DFT results

CeCu2Si2 (#139), (100) slab, thickness t = 4.0 Å
functional: LDA
WF: 4.1 eV

LaAgPb, thin (11-20)-oriented layer, thickness of about 7 Å, with substitution of the outermost Ag by Au
functional: r²SCAN
WF: 3.7 eV

LaNi2Al5 (#71), (010) slab, thickness t = 10.5 Å
functional: SG4
WF: 3.9 eV

SrPt2Zn4 (#136), (001) slab, thickness t = 10.3 Å
functional: r2SCAN+SOC
WF: 3.8 eV

ZrBi (#129), (110) slab, thickness t = 11.2 Å
functional: LDA
WF: 4.4 eV

CaMg2Cu4, (100) film, about 13 Å thick (on the ordered crystal's own axes)
functional: GGA-PBEsol
WF: 4.1 eV

TiRh2Al (I4/mmm), (100) surface, 6.2 Å film
functional: r2SCAN+rVV10
WF: 4.6 eV

NiSi, thin (001)-oriented layer, thickness of about 11 Å, with substitution of the outermost Ni by Ir
functional: LDA
WF: 4.9 eV

Fe5Ge (#164), (11-20) slab, thickness t = 4.0 Å
functional: GGA-PBEsol
WF: 4.8 eV

Ir3Rh5 (#123), (110) slab, thickness t = 3.8 Å
functional: GGA-PBEsol
WF: 5.5 eV

Co2PtNi2, thin (10-11)-oriented layer, around 9 Å in thickness, indices relative to the ordered structure's axes
functional: TM
WF: 4.8 eV

ScHf4N4 (#87), (001) slab, thickness t = 9.0 Å
functional: r²SCAN
WF: 2.5 eV

RuNi2Ga3 (#123), (110) slab, thickness t = 8.5 Å
functional: r²SCAN
WF: 4.8 eV

Ti2MoGe2Si4, thin (001)-oriented layer, about 13 Å thick, orientation given in the ordered crystal's axes, with platinum in place of the outermost silicon
functional: HSEsol
WF: 4.8 eV

Ti3Ru3Ni2Al2 (#38), (010) slab, thickness t = 4.1 Å
functional: r2SCAN+rVV10
WF: 4.5 eV

Rh2CoAl (P3m1), (11-20) surface, 4.0 Å film
functional: GGA-PBEsol
WF: 4.4 eV